Computed values

## Ta2TiFe3As3 (Amm2, orthorhombic)
MGGAC results
electronic density of states near the Fermi level (within about 0.4 eV): 0.636 states/eV per atom
DOS spin polarization near EF: -3.89 %
largest atomic spin magnetic moment: 1.954 μB

## ordered Hf0.375Zr0.625N (P3m1, trigonal)
HSE06 results
electronic density of states near the Fermi level (within about 0.4 eV): 0.200 states/eV per atom

## ScRhCoSi2 (I-4m2, tetragonal), neutral antisite Si on the Co sublattice, 25-atom cell
PBEsol results
electronic density of states near the Fermi level (within about 0.4 eV): 0.505 states/eV per atom

## ordered Ca4As2.5P0.5 (I-4, tetragonal), Ge-for-As substitution (site 1 of 2), 1 in 10
HISS results
electronic density of states near the Fermi level (within about 0.4 eV): 0.265 states/eV per atom

## MoFe4 (I4/m), neutral Mo vacancy, 25-atom cell
PBEsol results
remark: doubtful
electronic density of states near the Fermi level (within about 0.4 eV): 0.884 states/eV per atom
DOS spin polarization near EF: 1.01 %
total magnetic moment per cell: 41.57 μB
largest atomic spin magnetic moment: 2.354 μB

## MnPd12Au3 (P4/mmm, tetragonal)
PBEsol results
electronic density of states near the Fermi level (within about 0.4 eV): 1.204 states/eV per atom
largest atomic spin magnetic moment: 3.912 μB

## Rh2Ge (Pnma)
r2SCAN+SOC results
electronic density of states near the Fermi level (within about 0.4 eV): 0.679 states/eV per atom

## Sr3Cu2O5 (Immm, orthorhombic)
HISS results
electronic density of states near the Fermi level (within about 0.4 eV): 0.145 states/eV per atom

## Ca2Pt3InAl4 (P-4m2, tetragonal), neutral interstitial Ca, 30-atom cell
r2SCAN+SOC results
electronic density of states near the Fermi level (within about 0.4 eV): 0.427 states/eV per atom

## Mg2FeGa3 (P6_3/mmc, hexagonal), neutral antisite Ga on the Fe sublattice, 36-atom cell
r²SCAN results
electronic density of states near the Fermi level (within about 0.4 eV): 0.345 states/eV per atom
DOS spin polarization near EF: -31.65 %
total magnetic moment per cell: 9.444 μB
largest atomic spin magnetic moment: 2.331 μB

## La8As3P3N (R-3m)
HSE03 results
electronic density of states near the Fermi level (within about 0.4 eV): 0.507 states/eV per atom

## ordered Hf0.5Ti1.5P (I4mm, tetragonal)
HSE06 results
electronic density of states near the Fermi level (within about 0.4 eV): 0.419 states/eV per atom

## NiRu2Cu2Al5 (Cm, monoclinic)
revTPSS results
electronic density of states near the Fermi level (within about 0.4 eV): 0.473 states/eV per atom

## NbMo3 (Immm, orthorhombic)
optPBE-vdW results
electronic density of states near the Fermi level (within about 0.4 eV): 0.554 states/eV per atom

## Ta2W3S10 (P1, triclinic), Br-for-S substitution (site 10 of 10), 1 in 20
r²SCAN results
electronic density of states near the Fermi level (within about 0.4 eV): 0.275 states/eV per atom

## Sr2Pd6Ge3 (P31m, trigonal)
HSE06 results
electronic density of states near the Fermi level (within about 0.4 eV): 0.371 states/eV per atom